| crystal | space group | functional | result | expt. |
|---|---|---|---|---|
| double perovskite Sr$_2$YNbO$_6$ | - | DFT (r2SCAN) | density 5.34 g/cm³; energy above competing phases -34 meV/atom; cohesive energy 6.51 eV/atom | - |
| Hf2TeBr6 | C2/m | r²SCAN+rVV10 | density 5.54 g/cm³; energy above competing phases 31 meV/atom; cohesive energy 4.19 eV/atom | - |
| orthorhombic La$_2$ZrS$_5$ | Pbam, #55 | r²SCAN+rVV10 | density 4.86 g/cm³; cohesive energy 6.01 eV/atom | La2ZrS5 (Pnma): density 5.05 g/cm³ |
| triclinic Cr$_3$VS$_4$ | P$\bar{1}$, #2 | DFT (r2SCAN) | density 4.30 g/cm³; cohesive energy 4.33 eV/atom; states at Fermi level 0.281 per eV per atom | - |
| MgCr2SiO6 | P-1 | r²SCAN+U | density 4.21 g/cm³; energy above competing phases 82 meV/atom | - |
| rhombohedral Nb$_2$V$_3$Ir | R$\bar{3}$m, #166 | DFT (r2SCAN) | density 9.65 g/cm³; energy above competing phases 13 meV/atom; cohesive energy 6.03 eV/atom; states at Fermi level 1.07 per eV per atom | - |
| trigonal LiMn$_2$Zn$_2$P$_3$ | P3m1, #156 | r²SCAN+rVV10 | density 4.03 g/cm³; cohesive energy 3.30 eV/atom | - |
| hexagonal La$_5$TiBi$_3$ | P6$_3$/mcm, #193 | r²SCAN+rVV10 | density 8.00 g/cm³; energy above competing phases 196 meV/atom; cohesive energy 4.46 eV/atom; states at Fermi level 0.93 per eV per atom | - |